PBEsol run on W3Mo2 (Fmmm) finished: density of states within about 0.2 eV of the Fermi level = 0.505 states/eV per atom
r²SCAN run on Zr3Ti3In2C2 (P-4m2), +1.5% biaxial strain in the (001) plane finished: density of states within about 0.2 eV of the Fermi level = 0.651 states/eV per atom